Computed values

## rock-salt LaSe (Fm-3m)
DFT (PBEsol) results
bulk elastic modulus: 78 GPa
experiment: bulk modulus 74 GPa

## Tb5SnTe4 (I4/m)
r2SCAN+rVV10 results
bulk elastic modulus: 67 GPa

## Ti$_{3}$Ni$_{12}$Ga (P-6m2)
r2SCAN meta-GGA results
bulk elastic modulus: 212 GPa

## Ba$_{7}$La$_{16}$Cu$_{4}$CoPt$_{4}$O$_{40}$ (P1)
r2SCAN+U results
bulk elastic modulus: 116 GPa

## LaCu$_{3}$ (R-3m)
r2SCAN meta-GGA results
bulk elastic modulus: 91 GPa

## Mg$_{5}$SeS$_{4}$ (R-3m)
r2SCAN+rVV10 results
bulk elastic modulus: 79 GPa

## MoCoB (Pnma)
r2SCAN+rVV10 results
bulk elastic modulus: 334 GPa

## ZrTi$_{4}$N (C2/c)
DFT (PBEsol) results
bulk elastic modulus: 136 GPa

## MgH$_{2}$ (Pbca)
r2SCAN+rVV10 results
bulk elastic modulus: 55 GPa
experiment: bulk modulus 49.8 GPa (AuSn2 type)

## AgAlGeSe$_{4}$ (I-4)
r2SCAN+rVV10 results
bulk elastic modulus: 41 GPa

## Ag16PdIn15Te24Se8 (P1)
r2SCAN+rVV10 results
bulk elastic modulus: 47 GPa

## Zr$_{2}$Pd$_{2}$Au (Cmcm)
r2SCAN meta-GGA results
bulk elastic modulus: 150 GPa